DFT results

| formula | functional | remark | result |
|---|---|---|---|
| Pd(111) on HfGeO4(001) (scheelite structure) | r2SCAN+rVV10 | this method failed a lab check: a work of adhesion's change between two substrates | work of separation 1.20 J/m²; work of adhesion (at most twice the metal's surface energy) 1.20 J/m²; contact angle 111 degrees |
| ε-ZnO2H2(001)/tetragonal SrWO4(101) interface | r2SCAN+rVV10 | - | work of separation 0.83 J/m²; shortest distance across 1.97 Å; interface dipole 2.03 eV |
| Immm K2PtS2(001) on P4/nmm BaHCl(001) | r2SCAN+rVV10 | - | work of separation 0.23 J/m²; shortest distance across 3.12 Å; interface dipole -0.51 eV |
| rhombohedral Al2O3(0001)/rhombohedral Te4O9(0001) interface | r2SCAN+rVV10 | - | work of separation 1.03 J/m²; shortest distance across 1.80 Å; interface dipole 0.24 eV |
| P42/nmc Zn3P2(001) on Cmc21 Cs2Se3(010) | r2SCAN+rVV10 | - | work of separation 0.73 J/m²; shortest distance across 2.44 Å; interface dipole 1.18 eV |
| Pnma NiSi(111) on Pnma SnSe(100) | r2SCAN+rVV10 | this method failed a lab check: work of separation | work of separation 1.40 J/m² |
| Rh(001) deposited on Bi2O3(−101) (bismite structure) | r2SCAN+rVV10 | this method failed a lab check: a work of adhesion's change between two substrates | work of separation 1.49 J/m²; work of adhesion (at most twice the metal's surface energy) 1.49 J/m²; contact angle 121 degrees |
| cubic GaSb(110)/chalcopyrite CuAlTe2(110) interface | r2SCAN+rVV10 | - | work of separation 1.13 J/m²; shortest distance across 2.51 Å; interface dipole -0.05 eV |